Calculated properties

Formula  System  Method  Remark  ¹⁷O quadrupolar coupling constant C_Q [MHz]
low-density a-InGaZnO$_4$ (ρ = 4.75 g/cm³)  O atom (bonded to 1 In and 2 Zn; 3.22 Å from the defect) at an O vacancy (charge 0; the missing O was bonded to 2 In and 1 Ga; nearest metals In at 1.7 Å, Ga at 1.7 Å, In at 1.8 Å, Zn at 3.4 Å and In at 3.8 Å)  LAK on r²SCAN geometries  such values missed their lab check; a learned potential made the glass  4.17